Within r2SCAN, AlCu2ScO4 [P-3m1] is found to have a formation enthalpy of -2.37 eV atom⁻¹.
Within PBEsol, AlGaCu2S4 [I-4] is found to have a mass density of 4.019 g cm⁻³, a mean nearest-neighbour distance of 2.273 Å, a cell parameter a of 5.272 Å, a length of lattice vector c of 10.47 Å and a ⟨dNN⟩ (S site, 4-fold coordination) of 2.277 Å.